Simulation summary

r2SCAN meta-GGA predicts that interstitial O at a high-Σ asymmetric grain boundary in bcc Mo (Σ75, (3 -4 0)/(2 -11 10), 52.2°) (number 2 of 142 candidate sites, most stable first, ranked by a machine-learned force field, solute areal density 0.67 nm⁻²) (remark: not checked against measurements) has a segregation energy from its most stable site in bulk Mo (negative if bound) of -2.61 eV.
RPBE predicts that hexagonal AlN (P6_3mc) (wurtzite phase, (10-10) biaxial tension, equal in-plane strains, zero stress normal to the plane) has a mean in-plane true stress (at 12% biaxial strain) of 31.8 GPa, a mean in-plane true stress (at 14% biaxial strain) of 34.0 GPa, a mean in-plane true stress (at 16% biaxial strain) of 34.9 GPa, a mean in-plane true stress (at 18% biaxial strain) of 34.6 GPa and a mean in-plane true stress (at 20% biaxial strain) of 31.4 GPa.
a collision-limit estimate on ωB97M-V//PBE0-D3(BJ) predicts that the gas-phase reaction TaMe4 → TaMe3 + Me (remark: not checked against measurements; spin-contaminated; a ground state's spin is unsure) has a log10 of an upper bound on the high-pressure rate constant in s⁻¹ (200 °C) of -15.1, a log10 of an upper bound on the high-pressure rate constant in s⁻¹ (300 °C) of -9.3 and a log10 of an upper bound on the high-pressure rate constant in s⁻¹ (400 °C) of -5.2.
LAK on r²SCAN geometries predicts that a Ga atom (with a share of the trapped electrons; neighbours O at 1.89, 1.89 and 1.91 Å; nearest metal In at 2.73 Å; 1.66 Å from the defect) at an O vacancy (charge 0; the missing O was bonded to 2 In and 1 Ga; nearest metals In at 1.5 Å, Ga at 1.7 Å, In at 2.5 Å, Zn at 3.2 Å and In at 3.5 Å) in InGaZnO4 in a low-density amorphous state at 5.53 g/cm³ (remark: such values missed their lab check; a learned potential made the glass) has a quadrupole coupling C_Q of ⁷¹Ga of 21.3 MHz and a field-gradient asymmetry η of 0.55.
BEEF-vdW on rev-vdW-DF2 geometries predicts that an ordered monolayer of the silanetriol C18H40O3Si (O-H* + R-Si(OH)3 → O-Si(OH)2R* + H2O, R = octadecyl) on hydroxylated α-Al2O3(0001) surface with 15.3 bridging OH groups per nm² (remark: not checked against measurements; the silanes aren't cross-linked; a small difference, which magnifies errors) has a reaction energy per added molecule (on going from 3.41 to 5.11 per nm², negative if favourable) of 1.4 eV.
r²SCAN-D4//ωB97X-D3(BJ) predicts that the gas-phase ion-pair formation e⁻ + AlHMeCl → AlHMe⁺ + Cl⁻ + e⁻ (remark: not checked against measurements) has a thermochemical threshold energy at 0 K of 8.30 eV.
HSE06 + transition-state theory with a kT/h prefactor gives regular Si-O bond near the a-SiO2/a-InGaZnO4 interface (0.1 Å into the amorphous InGaZnO4 from interface 2, total charge 0, reaction: Si-O + HF → Si-F + H-O) (remark: one path at one site in one model; may include a change elsewhere in the stack; not checked against measurements) a log10 of the zero-point-corrected forward rate per second (at 125 °C) of -5.0, a log10 of the zero-point-corrected forward rate per second (at 400 °C) of 2.5, a log10 of the zero-point-corrected reverse rate per second (at 125 °C) of -1.2 and a log10 of the zero-point-corrected reverse rate per second (at 400 °C) of 4.8.
r²SCAN+rVV10//rev-vdW-DF2 gives Rh(CO)(ads) on O-precovered Rh(111) with an O areal density of 7.9 × 10^14 cm⁻² (simulation cell of 1.01 nm² in the surface plane) (remark: the same calculation in rev-vdW-DF2 missed its lab check on clean surfaces; the layer rearranges into a higher form than its reference, and a lower one may exist; the search may have missed a lower arrangement of the layer; the slab's lower magnetic state isn't used) a formation energy (against Rh(s), CH4(g), H2O(g) and H2(g)) of 3.36 eV and a change in adsorption energy from the clean surface (positive if weaker) of 1.14 eV.
scalar-relativistic LDA gives a single gas-phase pair of neutral Na and Kr atoms (lowest-energy state found, zero impact parameter, as a function of c.m. collision energy) (remark: not checked against measurements) a distance of closest approach (at 1 eV) of 2.187 Å, a distance of closest approach (at 3 eV) of 1.901 Å, a distance of closest approach (at 10 eV) of 1.580 Å, a distance of closest approach (at 30 eV) of 1.265 Å, a distance of closest approach (at 100 eV) of 0.924 Å and a distance of closest approach (at 300 eV) of 0.691 Å.
r2SCAN meta-GGA gives the (As_Ga–H_i) defect complex in zinc blende GaAs (F-43m) (charge state -1) (remark: such values missed their lab check; one k-point can split like atoms by about 0.3 eV) an initial-state As 3d binding-energy shift from the perfect crystal (one atom 0.8 Å from the defect's centre) of 0.09 eV, an initial-state As 3d binding-energy shift from the perfect crystal (mean over 3 atoms 2.6 Å from the defect's centre) of -0.34 eV, an initial-state As 3d binding-energy shift from the perfect crystal (mean over 3 atoms 3.6 Å from the defect's centre) of -0.16 eV and an initial-state As 3d binding-energy shift from the perfect crystal (one atom 3.7 Å from the defect's centre) of -0.86 eV.
RPBE//rev-vdW-DF2 gives the dissociation of Rh(CH3C(O)CC(CH3)O)(CO)2* into Rh(CO)2* and CH3C(O)CC(CH3)O* on Al/Rh-terminated RhAl(110) (remark: this method puts whole depositions too far uphill) a reaction energy (each species adsorbed separately) of -0.51 eV.
ωB97M-V/SMD//B3LYP-D4 with no outer waters predicts that aqueous-phase [WO2(C3H2O4)(OH)(H2O)]− (distorted octahedral, singlet, ligand bound by 2 carboxyl O; ligand, in any protonation state: malonate) has a lowest Wiberg bond order from W to the ligand's carboxyl O of 0.36, a highest Wiberg bond order from W to the ligand's carboxyl O of 0.52, a lowest Wiberg bond order from W to oxo of 1.65, a highest Wiberg bond order from W to oxo of 1.67, a Wiberg bond order from W to hydroxide of 0.80 and a Wiberg bond order from W to water of 0.18.
r2SCAN meta-GGA predicts that Be on Hf's site in monoclinic HfO2 (P21/c) (charge -2, C1 symmetry, local vibrational mode: the 2nd highest of 2) (remark: its lab check passed, but had no case like this; may lie within the host's longitudinal optical band) has a harmonic wavenumber of 863 cm-1 and a harmonic wavenumber (¹⁸O in place of ¹⁶O at an O 1.55 Å from the defect's Be) of 847 cm-1.
dielectric-dependent range-separated hybrid r²SCAN gives Pt on S's site in free-standing monolayer 2H-MoS2 (remark: a charge is only barely stable) a most stable charge with Fermi level in mid gap of 0.00 e, a highest stable charge of 1 e and a lowest stable charge of -1 e.
harmonic transition-state theory on rev-vdW-DF2 predicts that decomposition of surface-bound RuO(OH) to RuO2* and H* on Ru/Si-terminated CsCl-type RuSi (110) (remark: this method missed its lab check on barriers; the surface itself rearranges) has a log10 of the backward rate constant in s⁻¹ (300 °C, per site at unit coverages) of 1.7.
PBEsol + Landauer transport predicts that substitutional Ag on the Ru site at the Σ5(310)[001] symmetric tilt grain boundary of CsCl-type RuAl (GB solute coverage = 1.18 atoms nm⁻²) (remark: the same calculation in r2SCAN missed its lab check on pure metals' clean boundaries; the solute hardly binds there; the solute's site lies off the boundary plane; may not be converged) has a specific resistance added to the clean boundary's of -0.24 fΩ m², a specific resistance of 2.00 fΩ m², a mean electron reflection probability of 72.5 % and a Landauer conductance per area of 0.3614 ×10¹⁵ S/m².
r²SCAN+rVV10 predicts that initially bare bixbyite In2O3(111), after replacing 3.4 O per nm² by S (1.78 nm² cell) has a highest occupied level of the slab's upper half (relative to vacuum) of -6.79 eV and a lowest unoccupied level of the slab's upper half (relative to vacuum) of -5.52 eV.
r²SCAN+rVV10//rev-vdW-DF2 gives C2 adsorbed on Ru(0001) precovered with 3.9 O per nm² (1.02 nm² cell) (remark: the same calculation in rev-vdW-DF2 missed its lab check on clean surfaces) a formation energy (against CH4(g) and H2(g)) of 3.89 eV and a change in adsorption energy from the clean surface (positive if weaker) of 0.75 eV.
CCSD(T)//ωB97X-D3(BJ) predicts that gaseous Al(CF3) (name: (trifluoromethyl)aluminium) has a vertical ionization energy of 9.15 eV and an adiabatic ionization energy of 8.81 eV.
scalar-relativistic MP2 gives a single gas-phase pair of neutral In and Hg atoms (lowest-lying state found, measured from the free-atom dissociation limit) (remark: not checked against measurements) an interaction energy (0.9 Å apart) of 519.2 eV, an interaction energy (1 Å apart) of 332.1 eV, an interaction energy (1.1 Å apart) of 216.5 eV, an interaction energy (1.2 Å apart) of 142.7 eV, an interaction energy (1.3 Å apart) of 93.12 eV and an interaction energy (1.4 Å apart) of 60.95 eV.
ωB97X-D3(BJ) predicts that the gas-phase ligand exchange Pt(MeCp)(CH3)3 + SiH2Cl2 → PtH(MeCp)(CH3)2 + SiHCl2CH3 has an activation entropy at 298 K and 1 bar (from separated reactants, singlet path) of -199.4 J/(mol K) and a zero-point contribution to the activation enthalpy (from separated reactants, singlet path) of 4.3 kJ/mol.
HSE06+rVV10 on r²SCAN+rVV10 geometries gives one Sb adatom on free-standing monolayer 1T-PtSe2 with one Pt vacancy (remark: the same calculation in r2SCAN+rVV10 missed its lab check; the highest hop lies on one face, not in the crossing) an energy relative to the free atom (at the transition state for passing through) of -1.04 eV and an energy relative to an adatom on the pristine sheet (at the transition state for passing through) of 0.17 eV.
RPBE on rescaled rev-vdW-DF2 geometries predicts that near-surface O diffusion into the Si-terminated IrSi(011) slab (axes b < a < c, 1.3 O atoms/nm², from its most stable site up to 2.15 Å deep to that 2.15 to 4.3 Å deep) (remark: not checked against measurements) has an overall barrier (without zero-point energy) of 0.85 eV.
HSE06 on r²SCAN geometries gives a Ga atom (bonded to 4 O; 3.05 Å from the defect) at interstitial H (charge -1; as H on metal; nearest metals In at 1.7 Å, Ga at 1.9 Å, Zn at 2.9 Å, Ga at 3.0 Å and Ga at 3.2 Å) in amorphous multicomponent oxide with In, Ga and Zn cations in a mole ratio of 3:1:2 (remark: such values missed their lab check; a learned potential made the glass; usually not the lowest form at this charge) a quadrupole coupling C_Q of ⁷¹Ga of 13.7 MHz.